Simulation summary

B3LYP-D4/C-PCM predicts that the aqueous cleavage of the Ge-Ge bond of GeH(OH)2-GeH3 (a cluster model of germanium) by acid hydrolysis with H3O⁺ (direct mechanism with no adduct intermediate, 3 additional explicit waters, etchant concentration 1 mol/L) (remark: this method missed its lab check; probably too high, as the hydronium must stay beside the bond; ωB97M-V's barriers for Ge and SiGe are far above those from measured etch rates) has a Gibbs energy rise at 25 °C (between the two points that set ωB97M-V's barrier) of 199.6 kJ/mol. B3LYP-D4/C-PCM gives the aqueous oxidation of the Si-Sb bond of SiF3-SbH2 (a cluster model of antimony-doped silicon) by HO2⁻ (stepwise oxidative pathway, 1 M etchant, 3 added explicit waters) (remark: this method missed its lab check) a Gibbs energy rise at 25 °C (between the two points that set ωB97M-V's barrier) of 13.3 kJ/mol. B3LYP-D4/C-PCM predicts that OH⁻-induced rupture of the Si–Si bond in the model silicon cluster SiH3-SiH3 in water (plus 4 explicit H2O, etchant conc. 1 M, proceeding associatively) (remark: this method missed its lab check) has a Gibbs energy rise at 25 °C (between the two points that set ωB97M-V's barrier) of 54.6 kJ/mol. B3LYP-D4/C-PCM predicts that B–N bond cleavage in B(NH2)2–NHB(NH2)2 (cluster model of BN) by aqueous H3PO4 (plus 3 explicit H2O, etchant conc. 1 M, proceeding associatively) (remark: this method missed its lab check; probably overstates the barrier, as another protonated group would leave first) has a Gibbs energy rise at 25 °C (between the two points that set ωB97M-V's barrier) of 55.9 kJ/mol. B3LYP-D4/C-PCM predicts that the aqueous oxidation of the Si-Ge bond of Si(OH)3-GeH3 (a cluster model of SiGe) by peracetic acid with HF (3 further explicit waters, etchant at 1 mol/L, its parts already together, multistep oxidation) (remark: this method missed its lab check; ωB97M-V's barriers for Ge and SiGe are far above those from measured etch rates) has a Gibbs energy rise at 25 °C (between the two points that set ωB97M-V's barrier) of 62.4 kJ/mol. B3LYP-D4/C-PCM gives the aqueous cleavage of the Si-N bond of Si(OPO(OH)2)(OH)2-NHSiH3 (a cluster model of nitride in phosphoric acid) by HF with HCl (3 additional explicit water molecules, 1 M preassociated etchant, associative pathway) (remark: this method missed its lab check; ωB97M-V's Si-N barriers are far below those from measured etch rates) a Gibbs energy rise at 25 °C (between the two points that set ωB97M-V's barrier) of 20.2 kJ/mol. B3LYP-D4/C-PCM gives Si(GeH3)2(OH)–GeH3 + H2O (aqueous Si–Ge cleavage assisted by H3PO4, SiGe cluster model) (direct mechanism with no adduct intermediate, 3 additional explicit waters, etchant concentration 1 mol/L) (remark: this method missed its lab check; ωB97M-V's barriers for Ge and SiGe are far above those from measured etch rates) a Gibbs energy rise at 25 °C (between the two points that set ωB97M-V's barrier) of 103.7 kJ/mol. B3LYP-D4/C-PCM gives the aqueous cleavage of the Si-H bond of SiH(GeH3)F-H (a cluster model of SiGe) by OH⁻ (3 further explicit waters, etchant at 1 mol/L, associative path) (remark: this method missed its lab check; rough, as its top isn't a saddle) a Gibbs energy rise at 25 °C (between the two points that set ωB97M-V's barrier) of 47.6 kJ/mol.